First-principles data

With r2SCAN, we obtain for Ga2AlAsTe3 (space group Cm) a compression modulus of 40 GPa.

Calculations on VB2O4 (space group C2/c) with r²SCAN+U yield a compression modulus of 203 GPa.

Calculations on WZ InP with r²SCAN+rVV10 yield a compression modulus of 70 GPa. Experiment gives InP (cubic, F-43m) a bulk modulus of 71 GPa.

With r2SCAN, we obtain for Gd3SbO7 (space group Cmcm) a compression modulus of 165 GPa.